DFT results

BLYP predicts that HfAl2 [Cmmm] has a lowest optical phonon at the zone centre (negative if imaginary) of 113.5 cm⁻¹.
PET-MAD-S 1.6+D3(BJ) (machine-learned potential) predicts that In7As3Sb4 [R3m] has a shear modulus (Hill average) of 22.28 GPa, a Young's modulus (Hill average) of 58.09 GPa, an elastic constant C11 of 83.55 GPa, an elastic constant C12 of 34.26 GPa, an elastic constant C13 of 29.37 GPa and an elastic constant C33 of 91.31 GPa.
r2SCAN predicts that Ti₃NbAl₄ [Pm, monoclinic] has a density of states within about 0.4 eV of the Fermi level of 0.600 states/eV per atom, a highest zone-centre vibration of the computed cell of 369.6 cm⁻¹ and an energy of mixing from TiAl and NbAl in the Pnma structure of -6.751 meV/atom.
r2SCAN gives Cu2CdSiS4 [Pmn21] (+1.5% uniaxial strain along [010], other dimensions held) a computed band gap of 1.39 eV. Measurements on unstrained Cu2CdSiS4 (wurtz-stannite, Pmn21) find a band gap of 2.45 eV (300 K, indirect).